DFT results

With r2SCAN, we obtain for TlAgPb2F6 (P3m1) a net spin moment of 0.00 μB/atom. Calculations on Cs2S2 (P-62m) with r2SCAN+rVV10 yield a net spin moment of 0.00 μB/atom.